Simulation summary

cadmium copper oxide CdCuO2 (I-42d, #122) by r²SCAN+rVV10 => density of states within about 0.2 eV of the Fermi level 0.374 states/eV per atom, spin polarisation near the Fermi level -96.96 %, largest spin moment on one atom 0.632 μB
barium calcium molybdenum oxide BaCaMo4O8 (Amm2, #38), uniaxial strain ∥ [001]: +2.4% by PET-OMat-S (machine-learned potential) (remark: doubtful: it relaxed to a cell whose proportions differ from the given one's by over 8%) => volume 14 Å³/atom